Computed values

## (001) LaGeS3 surface in P21/c, monoclinic, S-terminated, with GeS beneath
r²SCAN results
isotropic surface stress f (tensile positive): 0.8 N/m

## (20-1) La3Ag2In4 surface in C2/m, monoclinic, terminated by a half layer of La, with Ag beneath
r²SCAN results
isotropic surface stress f (tensile positive): 0.7 N/m